Computed values

According to LDA, a sheet of MoAsBr (space group R3m) (2 layers) has a cleavage energy of 0.7 J/m2. According to PBEsol, a neutral In-site vacancy in indium(III) nitride (In-rich limit, 36-atom supercell) has a formation energy of 6.6 eV. At the MACE-MPA-0 (machine-learned potential) level, Co2Ni2Cu (001) (space group Immm) (slab thickness = 12.4 Å) shows a surface energy of 2.7 J/m2. At the PBEsol+D3(BJ) level, magnesia (110) (slab thickness = 4.5 Å) shows an ionization energy of 4.5 eV. Experimentally, MgO (Fm-3m) has an ionisation energy of 9.1 eV (UPS). According to PBEsol, the (11-20) surface of FePd (space group R-3m) (9.5 Å film) has a net magnetic moment of 1.6 μB/atom. At the PBEsol level, the (001) surface of CoPtSi2 (space group P21) (4.7 Å film) shows a work function of 5.0 eV. According to rigid-ion Morse (force field), SrCaTi2O6 (100) (space group I-42m) (slab thickness = 5.5 Å) has a surface energy of 1.3 J/m2. At the LDA level, the (11-20) surface of TlGaPAs (space group R3m) (4.1 Å film) shows an ionization energy of 5.3 eV.